Simulation summary

Formula	System	Theory	Remark	Decadic logarithm of the uptake rate ratio r(Mo(110))/r(Si₃N₄) at 150 °C	Decadic logarithm of the uptake rate ratio r(Mo(110))/r(Si₃N₄) at 250 °C	Decadic logarithm of the uptake rate ratio r(Mo(110))/r(Si₃N₄) at 350 °C
bare Mo(110) versus amorphous Si₃N₄ with 4.3 NH₂ and 4.3 NH per nm²	initial uptake of Mo(CO)6 after the inhibitor trimethoxy(phenyl)silane (100 Pa; a full layer wherever it stays), at 10 Pa precursor	transition-state theory on optB88-vdW//r²SCAN+rVV10 (no better than guessing on published processes)	r2SCAN+rVV10 missed its lab check on sticking probabilities; first steps on ideal surfaces, not a film's selectivity; one patch of a glass that a learned potential made; the slab has a lower form; this approach missed its lab check on selectivity; uptake on Mo(110) is rough	10.4	9.2	8.4